First-principles data

Calculations on C on Si's site near the interface of nitrided SiO2 on the polar faces of 4H-SiC (3.9 Å into the 4H-SiC from interface 2, the C face, (000-1), of 4H-SiC against nitrided SiO2, at a site bonded to 4 C) with HSE06 (remark: one site in one model; this method missed its lab check) yield an effective correlation energy U (charge 0) of 3.99 eV and an effective correlation energy U (charge -1) of -0.69 eV.
Calculations on a Ga-site vacancy close to the interface of Si3N4 on the polar Al0.25Ga0.75N faces (Al0.25Ga0.75N side of interface 2, the N-face (000-1) of Al0.25Ga0.75N facing Si3N4, 3.9 Å in, 4 N neighbours) with HISS (remark: one site in one model; the defect moves or rebonds away from this site; the same calculation in HSE06 missed its lab check) yield an effective correlation energy U (charge +3) of 0.86 eV, an effective correlation energy U (charge +2) of -0.83 eV and an effective correlation energy U (charge +1) of 0.82 eV.
Calculations on interstitial H near the interface of SiO2 on Si0.75Ge0.25(001) strained to Si (0.6 Å deep in the amorphous SiO2 measured from interface #1, number of Si bonds 1 for charge +1 e and 1 for charge -1 e) with HSE06 (remark: one site in one model; includes a wider rearrangement of the stack; its rebonding leaves an atom further out short of a bond; this method missed its lab check) yield an effective correlation energy U (charge 0) of 0.32 eV.
Calculations on N substituting for Si near the interface between SiO2 and Si(001) (2.9 Å into Si from interface 2, 4-fold Si-coordinated site) with HSE06 (remark: one site in one model; this method missed its lab check) yield an effective correlation energy U (charge 0) of 0.73 eV.